Compound, System, Functional, Remark, Lower limit of the common logarithm of the W(110)-to-SiO₂ uptake-rate ratio at 150 °C, Lower limit of the common logarithm of the W(110)-to-SiO₂ uptake-rate ratio at 250 °C, Lower limit of the common logarithm of the W(110)-to-SiO₂ uptake-rate ratio at 350 °C, "Upper limit of the common logarithm of the uptake rate on W(110) divided by that on SiO₂, 150 °C", "Upper limit of the common logarithm of the uptake rate on W(110) divided by that on SiO₂, 250 °C", "Upper limit of the common logarithm of the uptake rate on W(110) divided by that on SiO₂, 350 °C"
bare W(110) surface relative to amorphous SiO₂ with 4.1 OH nm⁻², "initial uptake of (benzene)(1,3-cyclohexadiene)ruthenium with no inhibitor, under 10 Pa of precursor", transition-state theory on optB88-vdW//r²SCAN+rVV10 (no better than guessing on published processes), "r2SCAN+rVV10 missed its lab check on sticking probabilities; first steps on ideal surfaces, not a film's selectivity; one patch of a glass that a learned potential made; the limits are for a further step that takes 1 s or no time; the slab has a lower form; this approach missed its lab check on selectivity; uptake on SiO2 may be too low; uptake on W(110) may be too high", 0.0, 0.6, 1.3, 1.1, 4.5, 6.9